Computed values

With HSEsol, we obtain for Te-site Sb (site 2 of 3) in ordered GaTe0.75Se0.25 (#156) (on 1 of 12 sublattice sites) a computed maximum bandgap in the neighbourhood of the Fermi energy of 0.734 eV and a computed electronic gap between occupied and empty levels of 0.000 eV.